crystal  symmetry  case  theory  remark  lowest q = 0 optical phonon frequency ν_opt (minus sign if imaginary) [1/cm]
orthorhombic Ba2AlP2  Cmc2_1  -  PET-OMat-S (machine-learned potential)  -  46.46
TiCoPtZn  F-43m  -  PET-OMat-S (machine-learned potential)  not the ground state  150.5
tetragonal Ti3Ga2  P4/mbm  -  HSE06  -  114.7
cubic LiZrPtGa  F-43m  -  MACE-MPA-0 (machine-learned potential)  -  147.5
tetragonal MnCo2Al5  I4/mmm  -  PET-OMat-S (machine-learned potential)  -  147.6
tetragonal Np  P4/nmm  -  SOGGA11  -  84.97
orthorhombic Co3Pd  Imm2  -  MACE-MPA-0 (machine-learned potential)  -  100.5
BaMgAg2P2O8  P-3  -  SevenNet-0 (machine-learned potential)  -  50.88
hexagonal ZrScGa4  P6/mmm  -  PBEsol  -  59.74
Ti2InAl  P4/mmm  -  MACE-MPA-0 (machine-learned potential)  -  108.7
cubic Ba4Ga6O12S  I-43m  -  SevenNet-l3i5+D3(BJ) (machine-learned potential)  -  43.26
hexagonal CsPbSiO3F  P-6m2  -  SevenNet-0+D3(BJ) (machine-learned potential)  -  -172.4
tetragonal Tl4O5Te  I4/m  -  SevenNet-l3i5 (machine-learned potential)  -  31.09
tetragonal NbVSe5  P4/nmm  -  PET-MAD-S 1.6 (machine-learned potential)  -  -37.87
orthorhombic InCuSn8  C222  -  PET-OMat-S (machine-learned potential)  -  -25.48
rhombohedral LiSc4Ru2  R-3m  -  r²SCAN  -  93.14
C10H16N4O4  P21/c  at 1 GPa  PET-OMat-S+D3(BJ) (machine-learned potential)  -  25.52
monoclinic Nb2TaW6  C2/m  -  PET-OMat-S (machine-learned potential)  -  129.7
Ge3Si  P21/m  +1% biaxial strain in the (001) plane  r²SCAN  -  66.69
triclinic C24H12B2N4S4  P-1  pressure: 1 GPa  r²SCAN+D3(BJ)  -  38.52
orthorhombic InBr  Cmcm  under biaxial strain of -1.5% in the (010) plane  LDA  -  26.21
monoclinic C6H14O5  C2  pressure: 3 GPa  PET-OMat-S+D3(BJ) (machine-learned potential)  -  111.1
orthorhombic Co3CuPtNi3  Fmmm  -  EAM (force field)  -  86.60
rhombohedral InAl2C  R-3m  -  MACE-MPA-0 (machine-learned potential)  -  29.35
rhombohedral Hg2Zn3S5  R3m  -  PET-OMAD-S (machine-learned potential)  -  23.98
monoclinic InPTe  C2/m  -  optB88-vdW  doubtful: differences from other cells or methods may come from unequal k-meshes, smearings or other settings  15.04
tetragonal CuIn5S4Se4  P-42m  -  SevenNet-0 (machine-learned potential)  -  40.35
rhombohedral MnFe2Al4  R-3m  -  PET-OMat-S (machine-learned potential)  not the ground state  99.34
rhombohedral Ca4NiO6  R-3c  -  PET-OMAD-S (machine-learned potential)  -  118.5
monoclinic PdCoNi2B4  Pm  -  PET-OMat-S (machine-learned potential)  -  147.1
Zr2Co2Ag  P4/mbm  -  PET-OMat-S (machine-learned potential)  -  89.86
cubic LuCu6S8  Fm-3m  -  PBEsol  -  66.16